Computed values

## a single Cu adatom at an A step (with a square microfacet), with Zn in every second site of its edge, of Cu(111)
RPBE results
remark: the same calculation in r2SCAN+rVV10 missed its lab check on barriers; the added element's arrangement is assumed
energy barrier for adatom hops across the upper terrace: 0.052 eV
activation energy for adatom hopping along the foot of the step: 0.294 eV
descent saddle-point energy for the hop mechanism, relative to the upper-edge adsorption site: 0.445 eV
ΔEES for the hopping mechanism, ETS(descent) − ETS(terrace): 0.359 eV
activation energy for step descent via the exchange mechanism, starting at the upper edge: 0.253 eV
Ehrlich–Schwoebel barrier for exchange (step-descent saddle energy minus terrace saddle energy): 0.167 eV

## homoepitaxial Ru adatom at the A step of Ru(0001) (square microfacet, Al in every third edge site)
r²SCAN+rVV10 results
remark: this method missed its lab check on barriers; the slab's magnetism may be an artefact; the added element's arrangement is assumed
energy barrier for adatom hops across the upper terrace: 0.547 eV
activation energy for adatom hopping along the foot of the step: 1.267 eV
descent saddle-point energy for the hop mechanism, relative to the upper-edge adsorption site: 0.977 eV
ΔEES for the hopping mechanism, ETS(descent) − ETS(terrace): 0.643 eV
activation energy for step descent via the exchange mechanism, starting at the upper edge: 0.426 eV
Ehrlich–Schwoebel barrier for exchange (step-descent saddle energy minus terrace saddle energy): 0.092 eV

## lone rhodium adatom at a B step on Rh(111) whose edge has ruthenium in every second site
r²SCAN+rVV10 results
remark: this method missed its lab check on barriers; the slab's magnetism may be an artefact; the added element's arrangement is assumed
energy barrier for adatom hops across the upper terrace: 0.174 eV
activation energy for step descent via the exchange mechanism, starting at the upper edge: 0.143 eV
Ehrlich–Schwoebel barrier for exchange (step-descent saddle energy minus terrace saddle energy): -0.091 eV

## Ir/Ir(111), single adatom at a B-type step
r²SCAN+rVV10 results
remark: this method missed its lab check on barriers
energy barrier for adatom hops across the upper terrace: 0.363 eV
activation energy for adatom hopping along the foot of the step: 1.029 eV
descent saddle-point energy for the hop mechanism, relative to the upper-edge adsorption site: 0.388 eV
ΔEES for the hopping mechanism, ETS(descent) − ETS(terrace): -0.202 eV
activation energy for step descent via the exchange mechanism, starting at the upper edge: 0.552 eV
Ehrlich–Schwoebel barrier for exchange (step-descent saddle energy minus terrace saddle energy): -0.038 eV